Computed values

| crystal | system | method | remark | ²⁷Al isotropic hyperfine coupling constant [MHz] | ²⁷Al anisotropic hyperfine constant b (A∥ = a + 2b) [MHz] |
|---|---|---|---|---|---|
| aluminum nitride (AlN) | point defect $\mathrm{Na_{Al}}$, charge 0, spin 1, about Cs symmetry, nucleus: Al with 4 N at 1.87 to 1.89 Å, 1.89 Å from the atom with the most spin, mean of 2 alike | PBEsol on HSE06 geometries | the isotropic part lacks core polarization | -10.3 | 0.35 |